First-principles data

- tetragonal GaSbO4 in I41md: r2SCAN+rVV10 ΔEf -1.87 eV/atom